{"compound": "KRaGdWO6", "space_group": "F-43m", "method": "r²SCAN", "mean spins with what they induce (Gd) [μB]": 7}